Calculated properties

| formula | symmetry | case | functional | result |
|---|---|---|---|---|
| zinc-blende BeS | F-43m | temperature: 300, carriers: holes, doping: 19 | AMSET in r2SCAN with spin-orbit coupling | thermoelectric power from AMSET for 10¹⁹ holes/cm³ at 300 K 357 μV/K |
| CaAg2SiSe4 | I222, orthorhombic | - | r2SCAN+rVV10 | compression modulus 44 GPa |
| Hf2ZrC2 | C2/m, monoclinic | - | DFT-r2SCAN | ΔEf -0.9 eV per atom |
| Cs4In2S5 | P-1, triclinic | - | r2SCAN+rVV10 | density 4.06 g/cm3; energy relative to the most stable decomposition products 0 meV/atom; cohesive energy 3.44 eV per atom |
| lithium triniobate | P2_1/c, monoclinic | - | DFT-r2SCAN | lattice thermal conductivity along the a axis at 300 K from the Boltzmann transport equation with r2SCAN 2.42 W/m·K; r2SCAN lattice thermal conductivity κL in the b direction at 300 K from the phonon Boltzmann equation 3.41 W/m·K; κph ∥ c (300 K, BTE, r2SCAN) 2.37 W/m·K; mean free path above which phonons carry half of the heat at 300 K (Boltzmann transport, r²SCAN) 23.8 nm; isotope-pure κph at T = 300 K, averaged over directions (BTE, r2SCAN) 2.70 W/m·K; 4ph scattering rate Γ_4ph normalised by the total rate for heat-carrying modes at 300 K (BTE with r2SCAN force constants) 6.9 % |
| MoNi3 | Pmmn | - | DFT-r2SCAN | current spin polarisation (positive for majority spin) 0.00 %; smallest principal plasma frequency 2.40 eV; free-carrier plasma frequency along the direction where it is highest 5.69 eV; electron mean free path–resistivity product λρ_0 10.4 10⁻¹⁶ Ω m²; minimum ρλ over the transport axes 4.8 10⁻¹⁶ Ω m²; ρλ along the worst axis 28.6 10⁻¹⁶ Ω m² |
| ZrNiAl-type TbPdAl(11-21) surface | - | - | DFT-r2SCAN | surface energy γ 1.3 J m⁻² |
| MnCoAl5 | P4/mmm, tetragonal | - | DFT-r2SCAN | V/N 15 Å³/atom |